Computed values

Cl2MgO2Sr2 (#139), carriers: both by PBEsol, with HSE06's band energies => acoustic-phonon contribution to the hole resistivity, to the nearest 5% 0.0 %, hole DOS effective mass from the HSE06 band structure 3.36 m0
6R-PbI2 (R-3m), carriers: holes by PBEsol, with HSE06's band energies => acoustic-phonon contribution to the hole resistivity, to the nearest 5% 5 %, hole DOS effective mass from the HSE06 band structure 0.61 m0
BiNaSe2 (#166), carriers: holes by PBEsol, with HSE06's band energies => acoustic-phonon contribution to the hole resistivity, to the nearest 5% 5 %, hole DOS effective mass from the HSE06 band structure 5.46 m0